Crystal  Space group  System  Method  Remark  Result
Al3Au2RhZrHf2(010) slab  Amm2  17.4 Å thin film  LDA  -  density of electronic states g(E) within roughly 0.2 eV on either side of the Fermi level 0.584 states/eV per atom
HfNiP  P63/mmc  (11-20) surface, 5.5 Å film  MS-PBEl  -  density of electronic states g(E) within roughly 0.2 eV on either side of the Fermi level 0.745 states/eV per atom
Nb2TiSi2(100) slab  P4/mbm  10.0 Å thin film  r²SCAN+SOC  -  density of electronic states g(E) within roughly 0.2 eV on either side of the Fermi level 0.733 states/eV per atom
InCu4Au4(100) slab  I4/m  16.1 Å thin film  HISS  doubtful  density of electronic states g(E) within roughly 0.2 eV on either side of the Fermi level 0.265 states/eV per atom
PtIr5Sc6(010) slab  Cmmm  13.3 Å thin film  mBEEF  -  density of electronic states g(E) within roughly 0.2 eV on either side of the Fermi level 0.642 states/eV per atom
InZnCaBa  F-43m  -  PBEsol+D3  -  density of electronic states g(E) within roughly 0.2 eV on either side of the Fermi level 0.770 states/eV per atom; average vF 4.193 10⁵ m/s
Al3Pd2PtZr3(10-10) slab  P-62m  17.9 Å thin film  GGA-PBEsol  -  density of electronic states g(E) within roughly 0.2 eV on either side of the Fermi level 0.705 states/eV per atom
CoPtCu2  P4mm  (110) surface, 3.8 Å film  HSE  -  density of electronic states g(E) within roughly 0.2 eV on either side of the Fermi level 0.288 states/eV per atom; largest atomic spin magnetic moment 2.417 μB